{"compound": "protonolysis reaction MoCl3F2(g) + HF(g) → MoCl2F3(g) + HCl(g)", "method": "PBE0-D3(BJ)//ωB97X-D3(BJ)", "remark": "the same calculation in ωB97M-V missed its lab check on activation energies; the saddle lies below the separated products", "ΔH‡(298 K) relative to separated reactants on the doublet surface [kJ/mol]": -6.5}
{"compound": "4H-silicon carbide", "system": "vacancy–nitrogen defect pair (V_Si–N_C), on the hexagonal site of C and the quasi-cubic site of Si, net spin 1 μB at charge 0 and 2 μB at charge -1", "method": "DD-r²SCAN", "remark": "may be a broken-symmetry spin state; such values missed their lab check", "reorganization energy in charge state 0, from the optimized geometry of charge state -1 [eV]": 0.30, "Huang–Rhys factor in charge state 0, starting from the geometry of charge state -1": 4.3, "effective vibrational energy ħΩ of the charge 0 state along the 0/-1 configuration coordinate [meV]": 59, "reorganization energy in charge state -1, from the optimized geometry of charge state 0 [eV]": 0.28, "Huang–Rhys factor in charge state -1, starting from the geometry of charge state 0": 4.1, "effective vibrational energy ħΩ of the charge -1 state along the 0/-1 configuration coordinate [meV]": 56}
{"compound": "a-InZnO (In:Zn = 1:1)", "system": "O atom (bonded to 3 In; to 3 In and 1 Zn without the defect; 2.62 Å from the defect) at an O vacancy holding one H (charge +1; as H on metal; the missing O was bonded to 1 In and 2 Zn; nearest metals Zn at 1.8 Å, Zn at 1.9 Å, In at 2.4 Å, In at 3.4 Å and Zn at 3.5 Å)", "method": "DFT-r2SCAN", "remark": "such values missed their lab check; a learned potential made the glass", "¹⁷O C_Q [MHz]": 5.94, "electric field gradient asymmetry parameter": 0.43}
{"compound": "O dangling bond (backed by one Si) with added H near the interface of SiO2 on Si0.5Ge0.5(001) strained to Si", "system": "5.5 Å into the amorphous SiO2 from interface 1", "method": "DFT-r2SCAN", "remark": "one site in one model; a lower structure may be missing; the same calculation in HSE06 missed its lab check", "defect passivation energy with a reservoir of H2 molecules and a mid-gap Fermi level in Si0.5Ge0.5 (negative for an exothermic reaction) [eV]": -1.93}
{"compound": "amorphous In-Ga oxide (In:Ga = 1:2)", "system": "In atom (neighbours O at 2.07, 2.08, 2.09, 2.10 and 2.59 Å; nearest metal Ga at 3.14 Å; 2.73 Å from the defect) at interstitial H (charge +1; as a hydroxyl; nearest metals Ga at 2.3 Å, Ga at 2.7 Å, In at 2.7 Å, Ga at 2.8 Å and Ga at 2.9 Å)", "method": "DFT-r2SCAN", "remark": "such values missed their lab check, which had only other elements; a learned potential made the glass; includes a lasting rearrangement of the glass; the sign means little, as η is near 1", "¹¹⁵In C_Q [MHz]": -203, "electric field gradient asymmetry parameter": 0.93}
{"compound": "interstitial hydrogen in amorphous indium tin oxide (In:Sn = 9:1)", "system": "mean over 3 sites with 1 In + 1 Sn around the site, Fermi level at the conduction band minimum, against ½H2", "method": "DFT-HSE06", "remark": "a learned potential made the glass; not checked against measurements", "energy of formation at charge -1, taking only the hydride form for charge -1 [eV]": 1.66}
{"compound": "reaction Sc(acac)3* → Sc(acac)2* + acac* on Al/Sc-terminated Al3Sc(111) precovered with 10.3 Sc per nm²", "system": "2.03 nm² cell, acac: acetylacetonate", "method": "harmonic transition-state theory on rev-vdW-DF2", "remark": "this method missed its lab check on clean surfaces' barriers; the surface itself rearranges; it may split as it lands; the saddle has no imaginary mode on a rigid slab; may be too fast, as any rise to the separated fragments isn't counted", "log10 of the forward rate coefficient in s⁻¹ at 200 °C": 9.3, "log10 of the forward rate coefficient in s⁻¹ at 300 °C": 10.0, "log10 of the forward rate coefficient in s⁻¹ at 400 °C": 10.5}
{"compound": "rhombohedral bismuth(III) telluride", "system": "phosphorus at an interstitial site (P_i)", "method": "DD-RSH-CAM", "remark": "a lower state may be missing; a further charge may be stable; this method missed its lab check", "maximum stable charge state, q_max [e]": 3, "lowest value of q among the stable charge states [e]": -1}
{"compound": "monoclinic zirconium dioxide", "space_group": "P2_1/c", "system": "vacancy–tantalum defect pair (V_O–Ta_Zr), charge -1, on the O site with 4 Zr at 2.15 to 2.27 Å", "method": "DFT-r2SCAN", "remark": "such values missed their lab check, which had only other elements", "Zr 3d initial-state CLS (binding-energy scale, perfect-crystal reference) of one atom at a distance of 4.9 Å from the defect centre [eV]": -0.28}
{"compound": "α-cristobalite SiO2(101) with 4.9 single silanols per nm²", "system": "surface O atom (bonded to H and Si, and to Zn of the adsorbate; 0.1 Å above the adsorbate-free surface's top heavy atom) beside the adsorbed product of the step O-ZnCl* + H → O-Zn* + HCl (earlier: ZnCl2 binds at O-H and loses Cl as HCl), coverage 0.61 per nm²", "method": "r²SCAN+rVV10", "remark": "the product may have lower forms", "bond length d(O-H) [angstrom]": 0.96, "bond length d(O-Si) [angstrom]": 1.66, "O(surface)-Zn(adsorbate) bond distance [angstrom]": 2.24}
{"compound": "protonolysis reaction Ti(CH3O)I3(g) + CH3OH(g) → Ti(CH3O)2I2(g) + HI(g)", "method": "PBE0-D3(BJ)//ωB97X-D3(BJ)", "remark": "the same calculation in ωB97M-V missed its lab check on transition metals' reaction enthalpies", "ΔH_rxn at 298 K [kJ/mol]": -6.3}
{"compound": "Pd solute at the Σ5(310)[001] STGB in bcc Mo", "system": "one solute atom per 0.78 nm²", "method": "DFT-r2SCAN", "remark": "this method missed its lab check", "minimum segregation energy over all sites, relative to a substitutional site in bulk Mo (negative if bound) [eV]": -0.82}
{"compound": "wurtzite gallium(III) nitride", "system": "sulfur–lithium defect pair (S_N–Li_Ga), charge -1, atom: S with 1 Li at 2.22 Å and 3 Ga at 2.22 to 2.23 Å, part of the defect", "method": "PBEsol ΔSCF on r²SCAN geometries", "remark": "such values missed their lab check, which had only other elements", "S 2p binding energy minus that of sulfur substituting for nitrogen in charge state +1 [eV]": -1.31}
{"compound": "fluorine substituting for oxygen in amorphous indium zinc oxide with In:Zn = 2:1", "system": "at an O site originally bonded to In at 2.05 Å, In at 2.10 Å, In at 2.20 Å, In at 2.34 Å", "method": "DD-PBE0", "remark": "a learned potential made the glass; not checked against measurements; one site in one model", "Fermi level, counted upwards from the conduction band minimum, at which the ion takes two electrons and parts into a neutral O vacancy and a distant ion (charge +1) [eV]": 0.60}
{"compound": "amorphous Ti37Al27C36 with one added Sn atom", "system": "relaxed from the largest voids, mean over sites", "method": "DFT-r2SCAN", "remark": "this method missed its lab check; a learned potential made the glass; other atoms move most in some hops; an estimate, as the glass settled further at some sites; some hops don't start from their lowest state; single hops understate the barrier to diffusion", "solution energy at the saddle point of the lowest-barrier hop, relative to bulk Sn [eV]": 2.65}
{"compound": "vacancy-compensated Y-doped Pca2₁ HfO2, Y on 6.25% of cation sites and vacancies on 1.56% of O sites", "system": "(111) film at 0% biaxial strain, one quasi-random Hf30Y2O63 cell, uniform polarization reversal with oxygen crossing the cation planes, through Pbcm", "method": "DFT (LDA)", "remark": "the same calculation in r2SCAN+rVV10 missed its lab check; real films switch at far lower fields", "intrinsic coercive field from max. dE/dP along the path, forward switching [MV/cm]": 20.1, "backward intrinsic coercive field (maximum-slope estimate from the switching path) [MV/cm]": 19.1}
{"compound": "gas-phase ligand exchange Ti(CH3)2Cp2 + AlCl3 → Ti(CH3)Cp2Cl + Al(CH3)Cl2", "method": "ωB97M-V//ωB97X-D3(BJ)", "remark": "not checked against measurements", "ΔH_rxn at 298 K [kJ/mol]": -46.0, "Gibbs free energy change for the reaction at 100 °C and 1 bar [kJ/mol]": -53.5, "Gibbs free energy change for the reaction at 200 °C and 1 bar [kJ/mol]": -55.1, "Gibbs free energy change for the reaction at 300 °C and 1 bar [kJ/mol]": -56.5, "Gibbs free energy change for the reaction at 400 °C and 1 bar [kJ/mol]": -57.9}
{"compound": "Sc_W defect 1.5 Å below the W(100) surface", "method": "rev-vdW-DF2", "remark": "this method missed its lab check on pure metals", "reaction energy ΔE for host + Sc(s) → Sc-substituted host + W(s) [eV]": 0.48, "segregation energy E_seg with respect to the same type of site at a depth of 4.6 Å (negative if this site is favoured) [eV]": -0.13}
{"compound": "rutile stannic oxide", "system": "indium–fluorine defect pair (In_Sn–F_O), charge +1, spin 1/2, about Cs symmetry, nucleus: Sn with 6 O at 2.00 to 2.17 Å, 2.17 Å from the atom with the most spin", "method": "DFT-HSE06", "remark": "the isotropic part lacks core polarization", "Fermi contact term of the ¹¹⁹Sn hyperfine interaction [MHz]": 109, "anisotropic ¹¹⁹Sn hyperfine coupling constant b (A∥ = a + 2b) [MHz]": 4.51}
{"compound": "cubic diamond (carbon)", "system": "sulfur–vacancy pair (V_C–S_C), charge -1, spin 1/2, about D3d symmetry, nucleus: C with 3 C at 1.52 to 1.55 Å and 1 S at 1.97 Å, 1.97 Å from the atom with the most spin, mean of 6 alike", "method": "DD-PBE0 on HSE06 geometries", "A_iso(¹³C) [MHz]": 47.8, "¹³C anisotropic hyperfine parameter b (A∥ = a + 2b) [MHz]": 8.89, "spin density integrated over the atom's Voronoi cell [electrons]": 0.089}
{"compound": "Ni(dmap)2 adsorbed on Ni/Si-terminated NiSi(111) precovered with 2.6 Si per nm²", "system": "1.54 nm² cell, dmap: 1-dimethylamino-2-propoxide", "method": "RPBE//rev-vdW-DF2", "remark": "the same calculation in rev-vdW-DF2 missed its lab check on clean surfaces; an adsorbed state may be short-lived; the clean surface was searched harder than the layer; it binds differently on the clean surface", "weakening of adsorption relative to the clean surface (positive if weaker) [eV]": 2.42}
{"compound": "the reaction SiCl3CH3* → SiCl2CH3* + Cl* on Co/Si-terminated CoSi2(110)", "method": "rev-vdW-DF2", "remark": "not checked against measurements", "ΔrE for separately adsorbed species [eV]": -0.77}
{"compound": "LuCu2", "space_group": "Imma", "method": "DFT-r2SCAN", "remark": "not checked against measurements", "Lu s-state weight in the summed PDOS at EF [%]": 7, "Lu-p fraction of the projected DOS at the Fermi energy [%]": 4, "Lu-d fraction of the projected DOS at the Fermi energy [%]": 54, "Cu s-state weight in the summed PDOS at EF [%]": 7, "Cu-p fraction of the projected DOS at the Fermi energy [%]": 17, "Cu-d fraction of the projected DOS at the Fermi energy [%]": 11}
{"compound": "amorphous InGaZnO4", "system": "reaction In-O + HF → In-F + H-O of one molecule with one In-O bond, at one 2.12 Å bond picked for a low transition state, with the attacked In bonded to 6 O, and the leaving O to 1 Zn and 2 In at angles of 116° and 138° to the bond", "method": "r²SCAN+rVV10", "remark": "this method missed its lab check on reaction energies; a learned potential made the glass; other bonds change too; the search is unsure in glasses with a metal; the molecule falls apart with no barrier; the attacked bond doesn't fully break", "Gibbs free energy of reaction at 25 °C with each gas at 1 bar [eV]": -0.55, "Gibbs free energy of reaction at 400 °C with each gas at 1 bar [eV]": 0.02, "Gibbs free energy of reaction at 900 °C with each gas at 1 bar [eV]": 0.76}
{"compound": "gas-phase dissociative ionization e⁻ + CoCp(CO)(NCMe) → CoCp(CO)⁺ + MeCN + 2 e⁻", "system": "NCMe: acetonitrile", "method": "PBE0-D3(BJ)//ωB97X-D3(BJ)", "remark": "not checked against measurements; a ground state's spin is unsure", "thermodynamic energy threshold E_thr at 0 K [eV]": 7.72}
{"compound": "near-interface V_P at the Al2O3/InP(001) interface, In-terminated", "system": "1.9 Å into the InP from interface 2, the lower cation-terminated (001) face of InP against Al2O3, at a site bonded to 4 In", "method": "TASK", "remark": "one site in one model; a metastable level in HSE06; the same calculation in HSE06 missed its lab check", "Fermi level position above the InP VBM where the stable charge state changes between -1 and -2 [eV]": 1.63, "Fermi level position above the InP VBM where the stable charge state changes between -2 and -3 [eV]": 1.72}
{"compound": "clean Si(001)-2×1 with its top two layers of Ge", "system": "neutral Te atom on Si's site, 2.36 nm² cell", "method": "r²SCAN+rVV10", "remark": "this method missed its lab check; includes a rearrangement of the surface; may include the trapping of the dopant's carrier", "segregation energy from the ninth to the third atomic layer (under a dimer row), negative if favourable [eV]": -1.26}
{"compound": "clean Rh(111) surface", "system": "band of the antisymmetric In-C stretch of CH3 bonded to In (one mode per cell) at the reacting site after the step InMe3 → InMe2* + Me*, 1.0 nm² cell", "method": "r²SCAN+rVV10", "remark": "the product may have lower forms", "average length of the stretching bonds [angstrom]": 2.183, "Cartesian IFC between the bonded atoms in the bond direction [eV/Å²]": 7.7}
{"compound": "interstitial H in amorphous In-La oxide (In:La = 5:1)", "method": "HSE06 (relaxed in HSE06)", "remark": "a learned potential made the glass; not checked against measurements; a larger cell would probably lower r2SCAN's barrier at some sites", "standard deviation across sites of the minimum activation energy for a single hop of H from a metal to a hydroxyl, in the -1 charge state [eV]": 0.40}
{"compound": "BP (F-43m) with Se on 1.56% of the P sites (6.7×10²⁰ cm⁻³)", "system": "periodic array of neutral dopants, at the undoped r2SCAN lattice, no spin-orbit coupling", "method": "TASK on r²SCAN geometries", "remark": "the same calculation in HSE06 missed its lab check", "calculated Δ(EC − EV) of the pristine host with the same density n of jellium-compensated electrons [eV]": -0.010, "m*e,opt of the undoped host at matched carrier density with jellium compensation [mₑ]": 0.352, "unscreened ħω_p (undoped host, same electron count, jellium background) [eV]": 1.62}
{"compound": "Ag3Sn", "space_group": "Pmmn", "system": "cleavage fracture on (001) planes, D0a structure, axes b < c < a, cut between atomic planes 1.75 Å apart, with Ag and Sn outermost on both sides", "method": "r²SCAN+rVV10 on r²SCAN geometries", "remark": "not checked against measurements", "relaxed cleavage energy (sum over both faces, 1×1 cell) [J m-2]": 1.884, "ideal work of separation W_sep to create two unrelaxed surfaces [J m-2]": 1.922, "maximum traction under rigid separation (estimated at the r2SCAN peak-traction opening) [GPa]": 10.3}
{"compound": "amorphous In-Ga-Zn oxide (In:Ga:Zn = 1:1:4)", "system": "Ga atom (bonded to 4 O; 3.85 Å from the defect) at an O vacancy with one H 4.2 Å away (charge -1; as H on metal; the missing O was bonded to 4 Zn; the metals nearest to the vacant site are Zn at 1.5 Å, Zn at 1.7 Å, In at 2.1 Å, Zn at 2.7 Å and Zn at 3.3 Å)", "method": "DFT-r2SCAN", "remark": "such values missed their lab check; a learned potential made the glass; it may ionize in a larger cell; metals trap two of the electrons, and in HSE06 such forms are almost never as stable as charge +1", "⁷¹Ga C_Q [MHz]": -13.7, "electric field gradient asymmetry parameter": 0.59}